DFT results

## FeO4Ta (P2/c)
r2SCAN+U+rVV10 results
shear modulus: 51 GPa
Young's modulus: 127 GPa

## C6LaMn3Th2 (Amm2)
DFT (r2SCAN) results
shear modulus: 89 GPa
Young's modulus: 223 GPa

## C4OsW3 (P-6m2)
DFT (r2SCAN) results
shear modulus: 277 GPa
Young's modulus: 677 GPa

## As2GaTl (I-42d)
r2SCAN+rVV10 results
shear modulus: 32 GPa
Young's modulus: 82 GPa

## PV2 (Pnnm)
DFT (r2SCAN) results
shear modulus: 122 GPa
Young's modulus: 290 GPa

## Al3Co2Cu (P4/mmm)
DFT (r2SCAN) results
shear modulus: 102 GPa
Young's modulus: 253 GPa

## CdFe6In6O21Sn (P63/m)
r2SCAN+U results
shear modulus: 70 GPa
Young's modulus: 186 GPa

## BaScAlTe4 (I-4)
r2SCAN+rVV10 results
shear modulus: 12 GPa
Young's modulus: 30 GPa